Computed values

When CaPd2Ga2 [Fddd, no. 70] is calculated with r2SCAN, the formation energy is -0.7 eV per atom.